| crystal | space group | method | result |
|---|---|---|---|
| Ni2Si3SnSr2 | Cm | DFT-PBEsol | mean bond length at the Si site for 3-fold coordination 2.404 Å; mean bond length at the Sn site for 3-fold coordination 2.590 Å |
| GeLa4Si3Zn4 | C2 | DFT-PBEsol | mean bond length at the Si site for 3-fold coordination 2.414 Å; mean bond length at the Ge site for 3-fold coordination 2.461 Å |
| C3Ge2Si3 | C2 | DFT-r2SCAN | mean bond length at the Si site for 3-fold coordination 2.037 Å; mean bond length at the Ge site for 3-fold coordination 2.049 Å |